Simulation summary

According to r²SCAN, AlNb6Ti (Amm2, orthorhombic) has an average volume per atom of 17.6 Å³ per atom.